LaNiSi (space group I41md), (110) surface, 7.3 Å film
functional: DFT (LDA)
work function: 3.64 eV

HfZrC₂ (hafnium zirconium carbide) (space group Pmmn), (0 1 0) slab, 9.3-Å-thick slab
functional: DFT-PBE
work function: 4.00 eV

InSc₂N₃ (indium scandium nitride) (space group Immm), (0 1 0) slab, 4.5-Å-thick slab
functional: PET-MAD-S 1.6+D3(BJ) (machine-learned potential)
surface energy: 1.45 J/m²

zinc-blende indium nitride
functional: DFT-HSE06
calculated smallest direct gap: 0.483 eV
lab value: band gap 0.61 eV (zincblende, direct)

(1 1 1)-oriented silicon surface, hydrogen-terminated film, 15.8 Å thick
functional: DFT-PBE
ionization potential: 4.75 eV

InGaSe₂ (indium gallium selenide) (space group Pmn2₁), freestanding sheet, layer count 2
functional: r2SCAN+D4
calculated smallest direct gap: 1.619 eV

InGaNAs (space group P3m1), neutral missing arsenic atom (v_{As}) (next to 4 In), supercell of 32 atoms
functional: DFT-PBEsol
mean outward shift of the defect site's first shell of neighbours: -0.248 Å
largest shift of a host atom: 0.349 Å

(0001)-oriented ilmenite-type magnesium metastannate surface, 14.3-Å-thick slab
functional: BLYP+D3(BJ)
remark: doubtful: it includes the strain energy of another functional's geometry
surface energy: 1.59 J/m²